Al9Ni4Ho11 (Cmmm); DFT (r2SCAN); G-modulus 46 GPa; elastic modulus (E) 115 GPa
Cr4K2O13 (Pc); DFT (r2SCAN); G-modulus 8 GPa; elastic modulus (E) 21 GPa
Ta3ZrN6 (P21/m); DFT (r2SCAN); G-modulus 151 GPa; elastic modulus (E) 386 GPa
HgBaS2 (Pmc21); r2SCAN+rVV10; G-modulus 20 GPa; elastic modulus (E) 51 GPa
Nb3Se5Br7 (P21/m); r2SCAN+rVV10; G-modulus 12 GPa; elastic modulus (E) 31 GPa
LaSnBi (Cmcm); r2SCAN+rVV10; G-modulus 35 GPa; elastic modulus (E) 88 GPa
Nb-1212 (NbCu2GdSr2O8) (I4/mcm); r2SCAN+U; G-modulus 79 GPa; elastic modulus (E) 199 GPa
V2B3 (Cmcm); DFT (r2SCAN); G-modulus 254 GPa; elastic modulus (E) 591 GPa
PtInGe (Cmce); DFT (r2SCAN); G-modulus 39 GPa; elastic modulus (E) 106 GPa
Ni12Y2P7 (P-6); r2SCAN+rVV10; G-modulus 82 GPa; elastic modulus (E) 215 GPa
PdSbAs (P213); DFT (r2SCAN); G-modulus 47 GPa; elastic modulus (E) 123 GPa
Gd4Na5Si4O16F (I-4); DFT (r2SCAN); G-modulus 50 GPa; elastic modulus (E) 130 GPa
MnSr2Si2O7 (P-421m); r2SCAN+U; G-modulus 39 GPa; elastic modulus (E) 101 GPa
Sc3As2Se (Immm); DFT (r2SCAN); G-modulus 63 GPa; elastic modulus (E) 152 GPa
Al7Ni3 (Im-3m); DFT (r2SCAN); G-modulus 75 GPa; elastic modulus (E) 188 GPa
inverse perovskite PbBa3O; r2SCAN+rVV10; G-modulus 29 GPa; elastic modulus (E) 69 GPa
IrLaO4 (P21/c); DFT (r2SCAN); G-modulus 58 GPa; elastic modulus (E) 154 GPa
Ni2MgGd2 (P4/mbm); DFT (r2SCAN); G-modulus 28 GPa; elastic modulus (E) 74 GPa
cuspidine-type Al2Nd4O9; DFT (r2SCAN); G-modulus 62 GPa; elastic modulus (E) 160 GPa
NbZrSi (Pnma); DFT (r2SCAN); G-modulus 93 GPa; elastic modulus (E) 233 GPa
Cu2AgPS4 (Pmn21); r2SCAN+rVV10; G-modulus 27 GPa; elastic modulus (E) 74 GPa
CoHoSi2 (Cmcm); DFT (r2SCAN); G-modulus 66 GPa; elastic modulus (E) 171 GPa
chalcopyrite AlCuTe2; r2SCAN+rVV10; G-modulus 27 GPa; elastic modulus (E) 70 GPa
Nb3HfC4 (Pm-3m); DFT (r2SCAN); G-modulus 213 GPa; elastic modulus (E) 514 GPa
PdMnBi2O6 (C2/c); r2SCAN+U; G-modulus 57 GPa; elastic modulus (E) 148 GPa
chalcopyrite BeSiAs2 (I-42d); DFT (r2SCAN); G-modulus 64 GPa; elastic modulus (E) 153 GPa
Ca(BrO3)2·H2O (P21/c); DFT (r2SCAN); G-modulus 18 GPa; elastic modulus (E) 45 GPa
ordered SnTe0.5S0.5 (Pm); r2SCAN+rVV10; G-modulus 18 GPa; elastic modulus (E) 44 GPa
La2Pt3P (Fmmm); DFT (r2SCAN); G-modulus 30 GPa; elastic modulus (E) 84 GPa
Tc4FeAl5 (Pmmm); DFT (r2SCAN); G-modulus 84 GPa; elastic modulus (E) 217 GPa
Pm2S3 (R-3c); DFT (r2SCAN); G-modulus 23 GPa; elastic modulus (E) 62 GPa
PbSb2O6-type SrSb2O6; r2SCAN+rVV10; G-modulus 52 GPa; elastic modulus (E) 133 GPa